At the r²SCAN level, a (0 1 0) slab of Al₂Ca₃Ge₄ (C2/m) (8.2 Å film) shows a surface energy per unit area of 1.02 J m⁻².
At the BEEF-vdW level, Fe substituting for Mn (Fe_{Mn}) in Ga₂MnZn (P4/mmm) (1 in 8) (remark: doubtful: it includes the strain energy of another functional's geometry) shows a substitution energy of 0.38 eV.
At the r2SCAN+D4 level, the (111) surface of Ag3ZnIn8 (Pm-3m) (11.3 Å film) (remark: doubtful) shows an electronic DOS in a window of about ±0.2 eV centered on the Fermi energy of 0.411 states/eV per atom.
At the GGA-PBEsol level, a neutral O vacancy (V_{O}) (site 2 of 5) in BaO₈Si₂U (Cmcm) (24-atom cell) shows a total magnetic moment per cell of 2 μ_B.
At the r²SCAN level, the (11-20) surface of MgHg3SeTe3 (R3m) (9.1 Å film) shows a computed lowest direct bandgap of 1.257 eV.
At the HSE06 level, Bi substituting for As (Bi_{As}) (site 3 of 4) in ordered In₀.₅Ga₂.₅NAs₂ (Pm) (1 in 8) (remark: doubtful: it includes the strain energy of another functional's geometry) shows a substitution energy of 1.55 eV.
At the GGA-PBEsol level, a (0 0 1) slab of Np₂Se₅ (P4₂/nmc) (10.3 Å film) shows an average nearest-neighbour interatomic distance of 2.702 angstrom, a film thickness measured between the outermost atomic centers of 8.382 angstrom and a min. internuclear distance of 2.576 angstrom.
At the GGA-PBEsol level, Al substituting for Ge (Al_{Ge}) (site 2 of 3) in Ge₂Sc (C2/c) (1 in 32) shows an electronic DOS in a window of about ±0.4 eV centered on the Fermi energy of 0.404 states/eV per atom.
According to r²SCAN, As₄Zr₇ (P1̄) has a cell parameter a of 3.702 angstrom, a lattice constant b of 8.343 angstrom and a c-axis length of 15.11 angstrom.
According to vdW-DF3-opt2, Ni substituting for Al (Ni_{Al}) in Al₃Pd₂Y (P6/mmm) (1 in 18) has an electronic DOS in a window of about ±0.4 eV centered on the Fermi energy of 0.467 states/eV per atom.
According to GGA-PBEsol, Zr3CoSi2 (Pnma) has a computed VBM–CBM gap of 0.00 eV.
At the HSE06 level, Fe substituting for Ca (Fe_{Ca}) in scheelite-type CaMoO₄ (1 in 4) shows a cell parameter a of 5.190 angstrom, a c-axis length of 11.22 angstrom, a ⟨dNN⟩ (dopant site, 8-fold coordination) of 2.372 angstrom and a change in cell volume per atom of -3.991 %.